First-principles data

CaInGa₆ (space group Pmm2, No. 25) by DFT-r2SCAN -> width of the energy range where the principal components of Re ε differ in sign 0.00 eV, average interband contribution to Im(ε) in the 800–2500 nm range 80
La₆MgIn₅ (space group Cmmm, No. 65) by DFT-r2SCAN -> width of the energy range where the principal components of Re ε differ in sign 0.00 eV, average interband contribution to Im(ε) in the 800–2500 nm range 36
Mg₅Ag₂Ga₂ (space group C2/m, No. 12) by DFT-r2SCAN -> width of the energy range where the principal components of Re ε differ in sign 0.00 eV, average interband contribution to Im(ε) in the 800–2500 nm range 57
Sr2PtZn3Ge4 (space group P-4m2) by DFT-r2SCAN -> width of the energy range where the principal components of Re ε differ in sign 0.00 eV, average interband contribution to Im(ε) in the 800–2500 nm range 37
AuSnBi₂ (space group P4/nmm, No. 129) by r²SCAN+rVV10 -> width of the energy range where the principal components of Re ε differ in sign 0.00 eV, average interband contribution to Im(ε) in the 800–2500 nm range 47
Zr6C3O2 (space group C2/m) by DFT-r2SCAN -> width of the energy range where the principal components of Re ε differ in sign 0.00 eV, average interband contribution to Im(ε) in the 800–2500 nm range 41
Sr₂Ag₅Ga₅ (space group Pmmm, No. 47) by DFT-r2SCAN -> width of the energy range where the principal components of Re ε differ in sign 0.00 eV, average interband contribution to Im(ε) in the 800–2500 nm range 33
SrPtSi2 (space group R-3m) by DFT-r2SCAN -> width of the energy range where the principal components of Re ε differ in sign 0.00 eV, average interband contribution to Im(ε) in the 800–2500 nm range 16
Hf₄PdC₂ (space group Cmcm, No. 63) by DFT-r2SCAN -> width of the energy range where the principal components of Re ε differ in sign 0.00 eV, average interband contribution to Im(ε) in the 800–2500 nm range 32
ordered Ba₀.₅Sr₀.₅Ni₂Si (space group P6̄m2, No. 187) by DFT-r2SCAN -> width of the energy range where the principal components of Re ε differ in sign 0.93 eV, average interband contribution to Im(ε) in the 800–2500 nm range 9.9
Ba₂Cu₂Zn₃ (space group C2/m, No. 12) by DFT-r2SCAN -> width of the energy range where the principal components of Re ε differ in sign 0.00 eV, average interband contribution to Im(ε) in the 800–2500 nm range 41
Mg₂RhPt₅ (space group Pbam, No. 55) by DFT-r2SCAN -> width of the energy range where the principal components of Re ε differ in sign 0.00 eV, average interband contribution to Im(ε) in the 800–2500 nm range 43
NiAl (space group C2/m) by DFT-r2SCAN -> width of the energy range where the principal components of Re ε differ in sign 0.00 eV, average interband contribution to Im(ε) in the 800–2500 nm range 34
ZnIn₂Ga₉ (space group P4/mmm, No. 123) by DFT-r2SCAN -> width of the energy range where the principal components of Re ε differ in sign 0.00 eV, average interband contribution to Im(ε) in the 800–2500 nm range 90
La6P3Se2S (space group C2/m) by r²SCAN+rVV10 -> width of the energy range where the principal components of Re ε differ in sign 0.00 eV, average interband contribution to Im(ε) in the 800–2500 nm range 2.1
Mg₃Rh₃CuZn₂ (space group P6̄2m, No. 189) by DFT-r2SCAN -> width of the energy range where the principal components of Re ε differ in sign 0.00 eV, average interband contribution to Im(ε) in the 800–2500 nm range 31
TiNbAuAl (space group Pmmm, No. 47) by DFT-r2SCAN -> width of the energy range where the principal components of Re ε differ in sign 0.00 eV, average interband contribution to Im(ε) in the 800–2500 nm range 46
TaNb₆Pt (space group Amm2, No. 38) by DFT-r2SCAN -> width of the energy range where the principal components of Re ε differ in sign 0.00 eV, average interband contribution to Im(ε) in the 800–2500 nm range 81
MgGa₃Al₂ (space group Cmmm, No. 65) by DFT-r2SCAN -> width of the energy range where the principal components of Re ε differ in sign 0.00 eV, average interband contribution to Im(ε) in the 800–2500 nm range 67
CaMg9Au2 (space group I41/amd) by DFT-r2SCAN -> width of the energy range where the principal components of Re ε differ in sign 0.00 eV, average interband contribution to Im(ε) in the 800–2500 nm range 59
Ca3Au3Ga2 (space group Cmcm) by DFT-r2SCAN -> width of the energy range where the principal components of Re ε differ in sign 0.00 eV, average interband contribution to Im(ε) in the 800–2500 nm range 41
SrGa₂Sn₄ (space group Cmmm, No. 65) by DFT-r2SCAN -> width of the energy range where the principal components of Re ε differ in sign 0.00 eV, average interband contribution to Im(ε) in the 800–2500 nm range 44
Mg₃ZnIn (space group C2/m, No. 12) by DFT-r2SCAN -> width of the energy range where the principal components of Re ε differ in sign 0.00 eV, average interband contribution to Im(ε) in the 800–2500 nm range 63
Sc₂NiPdC (space group P4/mmm, No. 123) by DFT-r2SCAN -> width of the energy range where the principal components of Re ε differ in sign 0.00 eV, average interband contribution to Im(ε) in the 800–2500 nm range 28
Fe₂Ni₂Ga (space group R3̄m, No. 166) by DFT-r2SCAN -> width of the energy range where the principal components of Re ε differ in sign 0.00 eV, average interband contribution to Im(ε) in the 800–2500 nm range 22
La₃Rh₂Al₄ (space group C2/m, No. 12) by DFT-r2SCAN -> width of the energy range where the principal components of Re ε differ in sign 0.00 eV, average interband contribution to Im(ε) in the 800–2500 nm range 40
SrNiPtSi₂ (space group I4̄m2, No. 119) by DFT-r2SCAN -> width of the energy range where the principal components of Re ε differ in sign 0.00 eV, average interband contribution to Im(ε) in the 800–2500 nm range 26
Mg₂Pd₂Sn (space group Immm, No. 71) by DFT-r2SCAN -> width of the energy range where the principal components of Re ε differ in sign 0.00 eV, average interband contribution to Im(ε) in the 800–2500 nm range 26
SrNi₂Si₂N (space group I4/mmm, No. 139) by DFT-r2SCAN -> width of the energy range where the principal components of Re ε differ in sign 0.00 eV, average interband contribution to Im(ε) in the 800–2500 nm range 26
La₈RhIr₃Au₃ (space group R3̄m, No. 166) by DFT-r2SCAN -> width of the energy range where the principal components of Re ε differ in sign 0.00 eV, average interband contribution to Im(ε) in the 800–2500 nm range 29
Sr₂Pd₂Ga (space group Fdd2, No. 43) by DFT-r2SCAN -> width of the energy range where the principal components of Re ε differ in sign 0.00 eV, average interband contribution to Im(ε) in the 800–2500 nm range 39
Pd₂SnSb (space group Pbcm, No. 57) by DFT-r2SCAN -> width of the energy range where the principal components of Re ε differ in sign 0.00 eV, average interband contribution to Im(ε) in the 800–2500 nm range 37